optB88-vdW gives Ni$_2$InBi (space group Pmn2$_1$) a density of states within about 0.2 eV of the Fermi level of 0.675 states/eV per atom.

optB88-vdW gives TaNbAl$_6$ (space group C2/m) a density of states within about 0.2 eV of the Fermi level of 0.137 states/eV per atom.

GGA-PBE predicts that ScTaAl$_2$ (space group Pmn2$_1$) has a density of states within about 0.2 eV of the Fermi level of 0.642 states/eV per atom.

DFT-LDA predicts that LaAl$_2$Ge$_2$ (space group P$\bar{3}$m1) has a density of states within about 0.2 eV of the Fermi level of 0.369 states/eV per atom.